Computed values

We ran PBE on the (010) surface of NaAlO2 [Pna21] (7.1 Å film) and found that its ionization energy is 5.70 eV.
When the (100) surface of O'3-NaNiO2 [C2/m] (7.5 Å film) is calculated with PBEsol, the density of states within about 0.2 eV of the Fermi level is 0.372 states/eV per atom, the spin polarisation near the Fermi level is -56.08 % and the largest spin moment on one atom is 0.641 μB.
When a freestanding sheet of Sn$_3$S$_2$Se$_4$ [Cm] (layer count 1) is calculated with PBEsol (remark: doubtful: it includes the strain energy of another functional's geometry), the energy of formation is -0.37 eV/atom.
We ran HSE06 on Ca$_2$Mg$_2$OF$_6$ [Pmmn] and found that its theoretical band gap is 6.48 eV.
We ran PBEsol on a neutral vacancy on the C sublattice (VC) (site 2 of 3) in Si$_7$C$_3$Ge$_4$ [R3m] (42-atom supercell) and found that its largest shift of a host atom is 1.287 Å.
When Si-site Al (AlSi) (site 4 of 4) in ordered W$_{0.75}$Mo$_{0.25}$Si$_2$ [P2/m] (1 out of 16) is calculated with PBE, the substitution energy is 0.15 eV.
When scheelite-type NaO$_4$I(0 0 1) surface [I4$_1$/a] (d$_{slab}$ = 11.7 Å) is calculated with PET-MAD-S 1.6 (machine-learned potential), the surface energy is 0.26 J/m2.
When ordered InP$_{0.8}$As$_{0.2}$ [I$\bar{4}$m2] is calculated with MACE-MPA-0 (machine-learned potential) (remark: without LO-TO splitting), the top optical phonon is 317 cm-1.
When a neutral Li interstitial in willemite-II Si3N4 [I-43d] (28-atom cell, N-rich) is calculated with r²SCAN+rVV10 (remark: doubtful: it includes the strain energy of another functional's geometry), the defect formation energy is 4.75 eV.
When a neutral vacancy on the In sublattice (VIn) (next to 4 P) in ordered In$_{0.5}$Ga$_{0.5}$P$_{0.75}$As$_{0.25}$ [R3m] (32-atom supercell) is calculated with PBE (remark: doubtful), the net spin moment of the cell is 0.190 μB and the largest spin moment on one atom is 0.040 μB.
When PdNiGe$_2$(1 0 0) surface [Pmn2$_1$] (d$_{slab}$ = 5.3 Å) is calculated with r2SCAN, the surface energy is 1.26 J/m2.
We ran PBEsol on the (11-20) surface of FeCoNi [P3m1] (3.7 Å film) and found that its density of states within about 0.2 eV of the Fermi level is 1.297 states/eV per atom, its spin polarisation near the Fermi level is -73.34 % and its largest spin moment on one atom is 2.855 μB.